{"formula": "ZrHf3Sb2As2", "sg": "P-3m1", "case": "+3% biaxial strain in the (10-10) plane", "xc": "DFT (PBEsol)", "remark": "doubtful: the average over energy may be far from the value at the Fermi level itself, and can even change the other way", "density of states within about 0.4 eV of the Fermi level [states/eV per atom]": 0.284}
{"formula": "CuPdPtCo", "sg": "P4mm", "case": "spins parallel", "xc": "AM05", "density of states within about 0.4 eV of the Fermi level [states/eV per atom]": 0.882, "spin polarisation near the Fermi level [%]": -49.27, "largest spin moment on one atom [μB]": 1.924}
{"formula": "Cr5B3", "sg": "I4/mcm", "case": "-1.5% biaxial strain in the (001) plane", "xc": "r2SCAN meta-GGA", "density of states within about 0.4 eV of the Fermi level [states/eV per atom]": 0.740, "energy relative to the unstrained cell [meV/atom]": 8.365, "mean in-plane stress, positive in tension [GPa]": -9.943}
{"formula": "BaSbTe2F", "sg": "P21/c", "case": "on the lattice of BaSbSe2F", "xc": "optB88-vdW", "density of states within about 0.4 eV of the Fermi level [states/eV per atom]": 0.261}
{"formula": "PbSi5Ge6", "sg": "P3m1", "case": "at 1.5 GPa", "xc": "BEEF-vdW", "density of states within about 0.4 eV of the Fermi level [states/eV per atom]": 0.172}
{"formula": "Pt2Ag6Mn", "sg": "Immm", "case": "spins alternating (001) planes", "xc": "DFT (PBEsol)", "density of states within about 0.4 eV of the Fermi level [states/eV per atom]": 0.306, "largest spin moment on one atom [μB]": 3.973, "energy relative to the ferromagnetic start [meV per Mn atom]": -9.45}
{"formula": "Ag12Sn2BiSb", "sg": "I4/mmm", "xc": "r2SCAN meta-GGA", "density of states within about 0.4 eV of the Fermi level [states/eV per atom]": 0.275}
{"formula": "Al2InCr", "sg": "I4/mmm", "xc": "BEEF-vdW", "density of states within about 0.4 eV of the Fermi level [states/eV per atom]": 0.378, "largest spin moment on one atom [μB]": 2.647}
{"formula": "Co2FeB", "sg": "Pnma", "case": "+1% biaxial strain in the (100) plane, other dimensions held", "xc": "r2SCAN meta-GGA", "density of states within about 0.4 eV of the Fermi level [states/eV per atom]": 0.678, "spin polarisation near the Fermi level [%]": -59.35, "largest spin moment on one atom [μB]": 2.783}
{"formula": "Sn3CuAg8", "sg": "P3m1", "xc": "DFT-LDA", "remark": "doubtful", "density of states within about 0.4 eV of the Fermi level [states/eV per atom]": 0.358}
{"formula": "Nb4CoP", "sg": "P4/mcc", "xc": "r2SCAN meta-GGA", "density of states within about 0.4 eV of the Fermi level [states/eV per atom]": 0.810}
{"formula": "Cu2NCl", "sg": "P-6m2", "xc": "rev-vdW-DF2", "density of states within about 0.4 eV of the Fermi level [states/eV per atom]": 0.778, "spin polarisation near the Fermi level [%]": 2.69, "largest spin moment on one atom [μB]": 0.580}